DFT results

- chromium vanadium oxide CrVO3 (space group Ibca): r²SCAN+U calculated direct band gap 1.36 eV
- (0 0 1) ReLuLaBaSiO3 surface (space group P4/nmm): r2SCAN meta-GGA surface energy 0.72 J/m2
- Os3As4S2 (space group P2_1/c): r2SCAN meta-GGA (remark: the magnetic order is undecided) largest atom-resolved magnetic moment 0.47 μ_B, volume magnetization μ_0M 0.00 T, magnitude of the spin polarisation P at the Fermi energy 0.00 %, energy of the lowest non-ferromagnetic order relative to the ferromagnetic state -4 meV per magnetic atom
- zinc iron oxide ZnFe2O4 (space group Fd-3m): GGA-PBEsol density 6.10 g/cm^3, decomposition energy ΔE_d (compound minus competing phases) 17 meV/atom, DOS(E_F) 0.74 per eV per atom; vs experiment: density 5.33 g/cm³ (spinel, specific gravity)
- Sc2Y2SrSi2S (space group P4/nmm): r2SCAN meta-GGA enthalpy of formation -1.14 eV atom⁻¹
- promethium cadmium fluoride PmCdF5 (space group P-1): r²SCAN+rVV10 density 6.62 g/cm^3, decomposition energy ΔE_d (compound minus competing phases) 14 meV/atom
- Na-Pt-Ga compound Na4Pt7Ga6 (space group Im-3m), (1 0 0)-oriented surface: r2SCAN meta-GGA surface energy 0.99 J/m2
- In3SbTe2 (space group P-3m1): r²SCAN+rVV10 density 6.92 g/cm^3, decomposition energy ΔE_d (compound minus competing phases) 52 meV/atom, cohesive energy 2.93 eV atom⁻¹, DOS(E_F) 0.24 per eV per atom